- Mg6CuZn intermetallic (No. 139), (100) facet, t_film = 6.6 Å: HISS calculated VBM–CBM gap 0.00 eV
- α-P3N5 (C2/c), Sn substituting for P (site 1 of 2), 1 in 12: SCAN net spin magnetisation per cell 0.999 μ_B, largest atomic spin magnetic moment 0.229 μ_B
- Pd2Cu5 intermetallic (No. 12): EAM (force field) incompressibility 127 GPa
- AsSc3Te3(010) (No. 11), t_film = 3.9 Å: MS-PBEl E_vac − E_VBM 5.24 eV
- pentamagnesium digallide (No. 15), Zn_Ga, 1 in every 8 substituted: HSE06 density of states within about 0.4 eV of the Fermi energy 0.296 states/eV per atom
- cobalt palladium silicide (CoPdSi4) (No. 166): optB88-vdW (remark: doubtful: it includes the strain energy of another functional's geometry) ΔE_f -0.20 eV/atom
- Mg3Cu2Zn2P4 (P-3m1), S substituting for P (3-fold site), 1 in 12: r2SCAN+SOC density of states within about 0.4 eV of the Fermi energy 0.144 states/eV per atom
- ordered GeS0.375Te0.625 (No. 6): PBEsol a-axis lattice constant 4.173 Å, lattice constant b 4.030 Å, lattice parameter c 22.82 Å
- Ca5Pd2 intermetallic (No. 15), (001) facet, t_film = 11.3 Å: r²SCAN E_surf 0.75 J/m²
- NPSi2 (No. 10): r²SCAN threshold energy for strong absorption (10 per micrometer) 2.086 eV, optical reflectivity at a wavelength of 589 nm 31.66 %, n(589 nm) 3.500, optical extinction coefficient at a wavelength of 589 nm 0.487, n(193 nm) 2.346, optical extinction coefficient at a wavelength of 193 nm 1.914
- Fe2AlB2 (P4/mbm), (100) surface, 8.3 Å film: PBEsol magnetization M 0.37 μB/atom
- indium aluminum sulfide (InAlS3), freestanding sheet: HISS electron affinity 4.27 eV
- W2ReMoS6Se2, sheet: BLYP (remark: doubtful) workfunction 4.15 eV
- Ba2RhNi intermetallic (No. 160): r²SCAN density of states within about 0.2 eV of the Fermi energy 0.430 states/eV per atom, average Fermi velocity 3.233 10⁵ m/s, electron spin polarization in an energy window around E_F 15.83 %, largest atomic spin magnetic moment 0.074 μ_B
- glaserite-type K3Mo2NaO8 (No. 164), neutral F_i, 42-atom simulation cell, with respect to the elemental phases: LDA (remark: doubtful: it includes the strain energy of another functional's geometry) E_f -1.41 eV
- Nb5Fe intermetallic (No. 12): HSE06 ΔE_f 0.06 eV/atom
- Hf2PtS2SeTe3 (No. 8): PET-OMat-S (machine-learned potential) (remark: doubtful: it includes the strain energy of another functional's geometry) ΔE_f -0.82 eV/atom
- Fe3Co2 (I4/mmm), (001) surface, 21.1 Å film: BEEF-vdW magnetization M 2.32 μB/atom
- AsBrS (No. 11), Ge_As, 1 in every 8 substituted: mBEEF (remark: doubtful: it includes the strain energy of another functional's geometry) energy of substitution 0.23 eV
- rhombohedral tetraaluminium tricarbide, F_C (6-fold site), 1 in every 21 substituted: rev-vdW-DF2 (remark: doubtful: it includes the strain energy of another functional's geometry) energy of substitution -0.88 eV
- La3InSn3 intermetallic (No. 12): PET-OMat-S (machine-learned potential) incompressibility 52 GPa
- InSn2Te4 (I-42d), (110) surface, 11.1 Å film: PBEsol E_surf 0.23 J/m²
- potassium technetium chloride (KTcCl3) (No. 9), neutral Cl_i, 40-atom simulation cell, with respect to the elemental phases: HSE06 (remark: doubtful: it includes the strain energy of another functional's geometry) E_f 0.04 eV
- NbMo2SSe5 (Cm): HSE06+D3(BJ) calculated VBM–CBM gap 0.00 eV
- Au3In2Sn intermetallic, (010)-oriented film, around 8 Å in thickness, indices relative to the ordered structure's axes, outermost In exchanged for Ag: r²SCAN (remark: doubtful) density of states within about 0.2 eV of the Fermi energy 0.322 states/eV per atom
- As2Ga4PSb (No. 6), neutral V_Sb, 32-atom simulation cell, with respect to the elemental phases: PBEsol (remark: doubtful) E_f 1.99 eV
- molybdenum ruthenium silicide (MoRu3Si2) (No. 123), (101) facet, t_film = 11.0 Å: HSE06 (remark: doubtful: it includes the strain energy of another functional's geometry) E_surf 2.96 J/m²
- Hg4Mg6SSeTe8 (No. 6): r²SCAN cell volume per atom 32.6 Å3/atom
- GeNi2SiTi2(010) (No. 26), t_film = 7.0 Å: r2SCAN+rVV10 E_surf 2.68 J/m²
- C2SiZr4 (No. 63): HSE06 density of states within about 0.4 eV of the Fermi energy 0.360 states/eV per atom
- ZrNbRu2 intermetallic (No. 225), (110) facet, t_film = 9.0 Å: PBEsol E_surf 2.08 J/m²
- hexagonal close-packed metallic silver, Pb_Ag, 1 in every 36 substituted: GAM density of states within about 0.4 eV of the Fermi energy 0.256 states/eV per atom